{"formula": "amorphous HfO₂ surface bearing 6.7 OH groups per nm²", "case": "reaction O-H* + InCp → O-In* + CpH (InCp = (cyclopentadienyl)indium) at a full inhibitor layer of (dimethylamino)trimethylsilane (bound by SiMe3(NMe2) + H* → SiC3H9* + C2H7N; 2.5 per nm²), less one molecule per cell,, A = 1.19 nm², P = 10 Pa", "xc": "transition-state theory on r2SCAN+rVV10", "remark": "not checked against measurements; one patch of a glass that a learned potential made; with estimated vibrations", "Arrhenius activation energy for reaction from the adsorbed state (250 °C) [eV]": 0.64, "log10 of the attempt frequency for reaction from the adsorbed state in s⁻¹ at 250 °C": 12.7, "log k (base 10, k in s⁻¹) for the surface reaction from the adsorbed state at 250 °C": 6.5, "log10 of the reverse rate constant in s⁻¹ at 250 °C": 8.1, "Arrhenius-form activation energy for release of the gaseous product from the surface at 250 °C [eV]": 0.39, "log10 of the product desorption prefactor in s⁻¹ (250 °C)": 16.0}
{"formula": "clean (100)-oriented TiN surface", "case": "reaction MoO2Br2 → MoO2Br* + Br* at a full inhibitor layer of butanethiol (bound by BuSH → C4H9S* + ½ H2; 5.6 per nm²), A = 1.78 nm², P = 10 Pa", "xc": "transition-state theory on rev-vdW-DF2//r2SCAN+rVV10", "remark": "not checked against measurements; from a constrained structure, not a true saddle; other bonds change too; the inhibitors move aside, over an unknown barrier; the reference layer relaxed to a lower form; the top is only an upper limit; the top may be a constrained point on the way into the layer; with estimated vibrations", "log k (base 10, k in s⁻¹) for the surface reaction from the adsorbed state at 400 °C": -0.4, "log10 of the reverse rate constant in s⁻¹ at 400 °C": -2.4, "log10 of the reactive sticking coefficient at 400 °C": -16.0}